hybrid DFT (HSE06) run on missing oxygen atom near the interface of o-HfO2(100) on a-SiO2, 4.5 Å into the orthorhombic HfO2 from interface 1, at a site bonded to 3 Hf (remark: one site in one model; this method missed its lab check) finished: (0/-2) charge transition level above the a-SiO2 VBM = 5.92 eV, E_C − E_t (0/-2, a-SiO2) = 1.55 eV
hybrid DFT (HSE06) run on a Ge vacancy near the interface of SiO2 on Si0.75Ge0.25(110) strained to Si, 4.6 Å into the Si0.75Ge0.25 from interface 2, at a site bonded to 4 Si (remark: one site in one model; one charge is only metastable; a nearby site is lower; a lower state of another sort isn't counted; includes a wider rearrangement of the stack; the carrier is trapped on other atoms nearby; its rebonding leaves an atom further out short of a bond; this method missed its lab check) finished: (-1/-2) charge transition level above the a-SiO2 VBM = 2.73 eV, E_C − E_t (-1/-2, a-SiO2) = 4.74 eV
hybrid DFT (HSE06) run on an O vacancy near the interface of SiO2 on Si(001), 3.1 Å into the amorphous SiO2 from interface 2, at a site bonded to 2 Si (remark: one site in one model; one charge is only metastable; its rebonding leaves an atom further out short of a bond; the defect moves or rebonds away from this site; this method missed its lab check) finished: (0/-2) charge transition level above the a-SiO2 VBM = 6.37 eV, E_C − E_t (0/-2, a-SiO2) = 1.10 eV, thermodynamic transition level ε(-1/-2) relative to the Si valence band maximum = 2.30 eV, distance of the (-1/-2) trap level below E_C of Si = -1.17 eV, (-1/-2) charge transition level above the a-SiO2 VBM = 6.10 eV, E_C − E_t (-1/-2, a-SiO2) = 1.37 eV